a-InGaZnO4 model prepared by cooling at 270 K/ps, In atom (neighbours O at 2.07, 2.09, 2.09 and 2.10 Å; nearest metal Ga at 3.17 Å; 2.27 Å from the defect) at an O vacancy (charge +1; the missing O was bonded to 2 In and 1 Ga; nearest metals Ga at 2.0 Å, In at 2.3 Å, In at 2.6 Å, Zn at 2.8 Å and In at 3.1 Å) / HSE06 on r²SCAN geometries (remark: not checked against measurements; a learned potential made the glass; this method's Ga and In couplings were 30 to 70% too small in two measured radicals; the isotropic part lacks core polarization; this form is never the stable one in HSE06) / isotropic ¹¹⁵In HFCC 1007 MHz / A_min(¹¹⁵In) (hyperfine principal value of smallest magnitude) 965 MHz / principal ¹¹⁵In hyperfine coupling constant of intermediate magnitude 967 MHz / largest-magnitude principal value of the ¹¹⁵In hyperfine tensor 1089 MHz